Simulation summary

Within r2SCAN+rVV10, the (110) surface of SnSiGe2 (Imm2) (11.8 Å film, hydrogen-capped) (remark: doubtful: it includes the strain energy of another functional's geometry) is found to have a surface energy relative to the bulk and H2 molecules of 0.421 J/m². Within MACE-MPA-0 (machine-learned potential), the (101) surface of Ge4Si (I41/amd) (11.8 Å film, hydrogen-capped) is found to have a surface energy relative to the bulk and H2 molecules of 0.269 J/m². Within SevenNet-0 (machine-learned potential), a (001)-oriented orthorhombic ordered Si₀.₅Sn₀.₅ surface (Fmmm, #69) (film thickness: 11.0 Å, termination: H) is found to have a surface energy relative to the bulk and H2 molecules of 0.893 J/m². Within optB88-vdW, a (100)-oriented monoclinic Ge₅Si surface (P2₁/m, #11) (film thickness: 13.8 Å, termination: H) (remark: doubtful: it includes the strain energy of another functional's geometry) is found to have a surface energy relative to the bulk and H2 molecules of 0.613 J/m². Within LAK, a (110)-oriented monoclinic SnSi₂Ge₃ surface (C2/m, #12) (film thickness: 7.9 Å, termination: H) (remark: doubtful: it includes the strain energy of another functional's geometry) is found to have a surface energy relative to the bulk and H2 molecules of 0.155 J/m². The (110) surface of SnGe3 (Imm2) (11.9 Å film, hydrogen-capped) was studied in DFT (LDA), where its surface energy relative to the bulk and H2 molecules equals 0.217 J/m². a (100)-oriented tetragonal SnGe₂ surface (I4̄m2, #119) (film thickness: 6.3 Å, termination: H) was studied in DFT-HSE06 (remark: doubtful: it includes the strain energy of another functional's geometry), where its surface energy relative to the bulk and H2 molecules equals 0.336 J/m². Within r2SCAN+D3(BJ), the (110) surface of Ge3Si (I-42d) (15.9 Å film, hydrogen-capped) is found to have a surface energy relative to the bulk and H2 molecules of 0.417 J/m².